DFT results

Compound; Symmetry; System; Theory; Result
K2CdCl4 (1 0 0) surface; C2/m, no. 12; 11.5 Å film; MACE-MPA-0 (machine-learned potential); surface energy per unit area 0.19 J/m2
SrCaMgP2; -; (110)-oriented slab, about 8 Å thick (on the ordered crystal's own axes), with Hg for the outermost Ca; HISS; EA 2.64 eV
BaInTeO6; P312; (11-20) surface, 8.2 Å film; DFT (LDA); work function Φ 7.32 eV
K2RuF2Cl4; C2/m, no. 12; neutral H interstitial defect, 36-atom cell, from the pure elements; DFT-PBEsol; formation energy 2.22 eV
TaReSi; P-62m; (10-10) surface, 11.8 Å film; MS1; DOS within ~0.2 eV of EF 0.366 states/eV per atom
YPd4Sb2; P42/mnm, no. 136; neutral missing Pd atom, 28-atom cell, from the pure elements; DFT-r2SCAN; formation energy 0.96 eV
Ti4NiAgAl6; Imm2, no. 44; neutral Ag-on-Ti antisite (next to 8 Al, 2 Ni and 2 Ti), 24-atom cell; DFT-r2SCAN; DOS within ~0.4 eV of EF 0.653 states/eV per atom
ScPt2Zn3; P6/mmm, no. 191; Hf on the Sc site, 1 in 6; DFT-r2SCAN; "a 5.093 angstrom; c-axis length 4.289 angstrom; doped-site bond distance d_avg, averaged over the 6 nearest neighbours 2.924 angstrom; per-atom volume change ΔV/V0 -0.301 %"